Compound, Space group, System, Functional, Remark, Result
Ca₁.₅Sr₀.₅CuO₃, "Immm, no. 71", randomly substituted solid solution, DFT-r2SCAN, -, mixing enthalpy ΔH_mix 11.6 meV/atom; regular solution parameter Ω 0.186 eV per shared site; total spin moment per atom 0.00 μ_B/atom; ρ_calc 4.61 g/cm^3; relative volume deviation from Vegard's law 0.2 %
zinc-blende GaAs, "F4̄3m, no. 216", Na-on-Ga substitution, r2SCAN with HSE06 band edges, further charges may be stable, unpaired-electron count n_unp at a net charge of 0 0.00; unpaired-electron count n_unp at a net charge of -1 1; unpaired-electron count n_unp at a net charge of -2 0.00
zircon (ZrSiO₄), -, defect pair of a N-on-O substitution and an Al-on-Si substitution, DFT-HSE06, -, metastable (0/+) defect level above the top of the valence band 1.85 eV; metastable (0/+) defect level below the bottom of the conduction band 4.60 eV; metastable (-/0) defect level above the top of the valence band 2.04 eV; metastable (-/0) defect level below the bottom of the conduction band 4.41 eV
Ba2LaTaO6, C2/m, "F on O's site, site 4i at 0.27 0 0.2", DFT-HSE06, further charges may be stable, (0/+) defect level above the top of the valence band 5.10 eV; (0/+) defect level below the bottom of the conduction band 0.00 eV
AuBr, "P4₂/ncm, no. 138", -, DFT-HSE06, -, theoretical Eg (1L) 3.01 eV
antiperovskite Co₃InN, -, "(111) surface plane, Co₃In-terminated, with N beneath and, on the other side, N-terminated, with Co₃In beneath", DFT-r2SCAN, -, mean specific surface energy 1.48 J/m²; tensile surface stress averaged over both faces and all in-plane directions 1.9 N/m
scheelite-type KTcO4, I41/a, "(101) surface, ending in O over O, Tc and O", DFT-r2SCAN, -, occupied surface-state level above the bulk VBM 0.38 eV; scalar surface stress ½ Tr f (positive if tensile) 0.1 N/m
CaP₇, "P2₁/c, no. 14", "(101̄) surface plane, Ca-terminated, with 2 P beneath", DFT-r2SCAN, -, scalar surface stress ½ Tr f (positive if tensile) 0.6 N/m